Calculated properties

tetragonal Pb2ZnCdAs4 (#82) | DFT (PBEsol) | cell volume per atom: 27.8 A^3/atom
rhombohedral PdHf2Te6 (#148) | DFT (LDA) (remark: doubtful: the cell and its end members may not have kept one structure) | mixing energy relative to PdTe2 and HfTe2 in the P-3m1 structure: 104.7 meV per atom
rhombohedral ZnB2GeO6 (#148) | DFT (PBEsol) | effective mass of electrons: 0.61 m₀
Ti4Zn3Hg (I4/mmm) | BEEF-vdW | net magnetic moment μ: 0.37 μB/atom
tetragonal RhMoZr2 (#123) | mBEEF | formation enthalpy: -0.50 eV atom⁻¹
rhombohedral WTi2B6 (#166) | DFT (r2SCAN) | density of states N(E) averaged over approximately E_F ± 0.2 eV: 0.252 states/eV per atom
tetragonal CaSr2BN3 (#123) | vdW-DF3-opt2 (remark: without LO-TO splitting) | highest-frequency Γ mode without LO–TO splitting: 1668 1/cm
monoclinic Ni4Co4RuCu (#10) | DFT (r2SCAN) | average distance between Ru and its 12 nearest neighbours: 2.533 Å | average distance between Cu and its 12 nearest neighbours: 2.529 Å
monoclinic Cd2SrRb2S4 (#12) | DFT (PBEsol) | formation enthalpy: -1.20 eV atom⁻¹
cubic trilithium nitride (#221), +1% uniaxial strain along [001] | DFT (r2SCAN) | calculated density: 0.991 g cm⁻³ | ⟨d_NN⟩: 1.938 Å | smallest first-neighbour distance of nitrogen: 1.933 Å | distance from nitrogen to the furthest atom in its first coordination sphere: 1.952 Å | average strain perpendicular to the loading direction: 0.021 %; vs experimental value: unstrained Li3N (P6/mmm): density 1.28 g/cm³
tetragonal titanium disulphide (#136) | vdW-DF3-opt2 | density of states N(E) averaged over approximately E_F ± 0.2 eV: 0.133 states/eV per atom
2H-molybdenum(IV) telluride (#194), +4.5% shear strain between [1-100] and [0001] | PBEsol+DMFT | largest persistent d-electron local moment in the paramagnet: 0.092 μ_B | largest instantaneous d-shell magnetic moment: 1.785 μ_B
tetragonal CoMnBaP2 (#119) | hybrid DFT (HSE06) | density of states N(E) averaged over approximately E_F ± 0.2 eV: 0.304 states/eV per atom | isotropic shear modulus μ (Hill approximation): 66.88 GPa | Young's modulus E in the Hill approximation: 163.0 GPa | elastic stiffness constant C11: 234.2 GPa | elastic stiffness constant C12: 42.97 GPa | elastic stiffness constant C13: 55.62 GPa
trigonal CdSr2I6 (#162), at 1.5 GPa | HSE06+D3 | cell volume per atom: 39.7 A^3/atom
cubic AlSrF6 (#225), +3.6% biaxial strain in the (001) plane | DFT (r2SCAN) (remark: without LO-TO splitting) | highest-frequency Γ mode without LO–TO splitting: 613 1/cm
tetragonal ZrHfN2O (#107), at 9 GPa | hybrid DFT (HSE06) | computed energy band gap: 2.93 eV
orthorhombic B5P2As2Sb (#44) | DFT (PBEsol) | incompressibility: 141 GPa
Sc3Y2GaN6 (P-6m2) | DFT (r2SCAN) | computed energy band gap: 1.55 eV
ZnTiO3 (Pnma) | rigid-ion Morse (force field) | cell volume per atom: 10.0 A^3/atom
SrLaInSn (F-43m) | PET-OMat-S (machine-learned potential) | incompressibility: 38 GPa
rhombohedral Cu2Ti2C (#166) | DFT (PBEsol) | formation enthalpy: -0.32 eV atom⁻¹
hexagonal Sn3Pt2Sc3 (#189) | DFT (PBEsol) | incompressibility: 106 GPa
monoclinic SnGe2SiO8 (#12) | PET-OMat-S (machine-learned potential) | frequency of the lowest Γ-point optical mode (negative values denote imaginary frequencies): 149.7 1/cm | mean phonon thermal conductivity κ_ph at a temperature of 300 K: 11.98 W/m-K | average κ_L at 300 K (isotopically pure): 12.24 W/m-K
rhombohedral Sn2Pb3S3Se2 (#160), at 2 GPa | MS0 | cell volume per atom: 25.8 A^3/atom